Calculated properties

crystal; symmetry; system; theory; mean electron mass [electron masses]
SnGe₃Si₂N₈; Imm2; +2% biaxial strain in the (001) plane, other dimensions held; PBE; 0.20
InScAl₂N₄; R3m; -; PBE; 0.57